DFT results

1. BaB2S4 [Cc, No. 9]: r2SCAN elastic shear modulus 17.5 GPa, elastic modulus (E) 44.4 GPa, Poisson's coefficient ν 0.27, calculated density 3.15 g/cm³, K 27.5 GPa, universal anisotropy 1.9
2. ZrCu2Te2Se [C2/m, No. 12]: r2SCAN elastic shear modulus 23.5 GPa, elastic modulus (E) 60.3 GPa, Poisson's coefficient ν 0.28, calculated density 6.32 g/cm³, K 44.2 GPa, universal anisotropy 0.43
3. Sc2Pt2Ga [Immm]: r2SCAN elastic shear modulus 44.4 GPa, elastic modulus (E) 120 GPa, Poisson's coefficient ν 0.36, calculated density 10.1 g/cm³, K 138 GPa, universal anisotropy 2.0
4. NiMn2Hf3 [P4/mmm, No. 123]: r2SCAN elastic shear modulus 72.1 GPa, elastic modulus (E) 189 GPa, Poisson's coefficient ν 0.31, calculated density 12.5 g/cm³, K 168 GPa, universal anisotropy 0.64
5. C20H24Cd2Cl4N2O4 [P-1]: r²SCAN+rVV10 elastic shear modulus 5.6 GPa, elastic modulus (E) 14.5 GPa, Poisson's coefficient ν 0.30, calculated density 1.99 g/cm³, K 10.9 GPa, universal anisotropy 4.3
6. SrRh2IrGa4 [R-3m]: r2SCAN elastic shear modulus 55.1 GPa, elastic modulus (E) 140 GPa, Poisson's coefficient ν 0.27, calculated density 8.89 g/cm³, K 94.5 GPa, universal anisotropy 0.89
7. Sn4Mg2Sr3 [C2/m, No. 12]: r2SCAN elastic shear modulus 26.8 GPa, elastic modulus (E) 65.2 GPa, Poisson's coefficient ν 0.22, calculated density 4.72 g/cm³, K 38.0 GPa, universal anisotropy 0.61
8. ZnRuCoTi [P4mm, No. 99]: r2SCAN elastic shear modulus 90.7 GPa, elastic modulus (E) 233 GPa, Poisson's coefficient ν 0.28, calculated density 8.58 g/cm³, K 179 GPa, universal anisotropy 0.14